[r²SCAN-L] LaAuGa6 [P4/mmm], -2% biaxial strain in the (100) plane (remark: doubtful): strain-induced change in total energy = 5.642 meV/atom
[SevenNet-0 (machine-learned potential)] AgZnVO4 [I-4], +0.8% biaxial strain in the (100) plane: strain-induced change in total energy = 0.359 meV/atom, average in-plane normal stress (+ tensile, − compressive) = 0.453 GPa
[MACE-MPA-0 (machine-learned potential)] tungsten triselenide (WSe3) [Im-3], -3% biaxial strain in the (001) plane: strain-induced change in total energy = 17.75 meV/atom, average in-plane normal stress (+ tensile, − compressive) = -4.903 GPa
[PET-MAD-S 1.6 (machine-learned potential)] In3GaP2As2 [Amm2], +3.38% shear strain between [100] and [010]: strain-induced change in total energy = 1.898 meV/atom, shear stress = 0.690 GPa
[GGA-PBEsol] MgZnSe2 [R-3m], +2% biaxial strain in the (0001) plane, other dimensions held: strain-induced change in total energy = 7.735 meV/atom, average in-plane normal stress (+ tensile, − compressive) = 3.205 GPa
[rigid-ion Morse (force field)] rocksalt barium monoxide [Fm-3m], +1.6% uniaxial strain along [001]: strain-induced change in total energy = 2.084 meV/atom, uniaxial stress σ (positive in tension) = 1.946 GPa
[r²SCAN] Lu2BiAsO8 [C2], -2.4% biaxial strain in the (001) plane: strain-induced change in total energy = 11.84 meV/atom, average in-plane normal stress (+ tensile, − compressive) = -6.804 GPa
[GGA-PBEsol] ordered Ba0.25Ca0.75Ge2 [R32], -1.5% uniaxial strain along [0001]: strain-induced change in total energy = 1.361 meV/atom, uniaxial stress σ (positive in tension) = -1.209 GPa